Calculated properties

* Cs2PoBrCl5 (space group I4mm): DFT (PBEsol) calculated band gap 2.98 eV
* CaTlSbBr2Cl4 (space group C2): revTPSS calculated band gap 3.05 eV
* chernovite (YAsO4): DFT-LDA calculated band gap 3.86 eV
* FrCs4HBr4 (space group I4/m), [100] axis strained uniaxially by -1.5%: r2SCAN meta-GGA calculated band gap 3.35 eV
* Ga4Te3SSe2 (space group Cm): HSE06 hybrid DFT calculated band gap 1.45 eV
* Rb2HI (space group P4/mmm): HSE06 hybrid DFT calculated band gap 3.70 eV
* Mg3BeN2O (space group P4/mmm): TPSS calculated band gap 1.17 eV
* BaAgAuF6 (space group C2), +6.75% [001]/[010] shear strain: revPBE0 calculated band gap 3.25 eV
* ordered Ge2.5Si0.5N4 (space group F-43m), under biaxial strain of +1.5% in the (111) plane, other dimensions fixed: DFT-LDA calculated band gap 1.71 eV
* Mg2ZnCdTe4 (space group Pm), under biaxial strain of +2.4% in the (001) plane, other dimensions fixed: SCAN calculated band gap 1.66 eV
* Sr2Y3ScO8 (space group Pmn2_1): HSE06 hybrid DFT calculated band gap 5.24 eV
* ordered Sr0.5Ca0.5O (space group P4/mmm): r2SCAN meta-GGA calculated band gap 3.83 eV
* C2MgN2S2 (space group P2_1/c): PBEsol+D3(BJ)+U calculated band gap 3.22 eV
* Ni2SnIn (space group P4/mmm): SCAN calculated band gap 0.00 eV
* HfTaV (space group Imma): HISS+SOC calculated band gap 0.00 eV
* SrC2 (space group C2/m), constrained to the CaC2 lattice: GW (G0W0@r2SCAN) calculated band gap 3.67 eV
* K2SeO4 (space group I4/mmm), constrained to the K2TeO4 lattice: HSE06 hybrid DFT calculated band gap 1.34 eV
* AsSb3Se3Te3 (space group Pm): HSE06 hybrid DFT calculated band gap 0.51 eV
* VCu7 (space group Fm-3m): HISS calculated band gap 0.00 eV
* scheelite-type BaMoO4, uniaxial [100] strain of +2.4%, laterally clamped: HSE06 hybrid DFT calculated band gap 5.55 eV; vs measured: unstrained BaMoO4 (scheelite, I41/a): optical gap 4.47 eV (powder, ball-milled 30 min at 850 rpm, crystallite size 27 nm, UV-Vis absorption)
* Co3PdMn4 (space group Im-3m), constrained to the Co3NiMn4 lattice: HSE06 hybrid DFT calculated band gap 0.00 eV
* MnIn4 (space group Im-3m): TPSS calculated band gap 0.00 eV
* rhombohedral MoB2, at 10 GPa: HSE12s calculated band gap 0.00 eV; vs measured: MoB2 (hexagonal, P6/mmm) at ambient pressure: band gap 0 eV (metallic, no gap)
* anatase HfO2 (space group I4_1/amd), [001] axis strained uniaxially by -1%: DFT (PBEsol) calculated band gap 4.34 eV; vs measured: unstrained HfO2 (phase not stated): band gap 6.0 eV